First-principles data

1. Si(111) slab bearing a single chemisorbed OH on every top-layer atom, band of the bend of OH bonded to Si (4 modes per cell) at the reacting site after the step O-H* + MoO2Cl2 → O-MoO2Cl* + HCl, lateral cell size 1.2 nm²: r2SCAN+rVV10 (remark: an idealized termination; the product may have lower forms) ν̃_harm of the band's lowest-wavenumber component 903 cm⁻¹, harmonic frequency ω of the band's highest-frequency mode 961 cm⁻¹, harmonic frequency ω seen with the IR field perpendicular to the surface plane 934 cm⁻¹, ν̃_harm for in-plane polarised light 939 cm⁻¹
2. monoclinic ZrO2 (space group P21/c), Sc on Zr's site next to a vacancy of O, charge +2, spin 1/2, on the O site with 3 Zr at a mean 2.09 Å, about C1 symmetry, nucleus: Zr with 7 O at 2.04 to 2.28 Å, 4.66 Å from the atom with the most spin: HSE06 (remark: the isotropic part is numerically unsure by about 3 MHz; the isotropic part lacks core polarization) A(⁹¹Zr) principal value (smallest in magnitude) -2.01 MHz, zirconium-91 principal hyperfine coupling (intermediate in magnitude) -2.04 MHz, A(⁹¹Zr) principal value (largest in magnitude) -5.58 MHz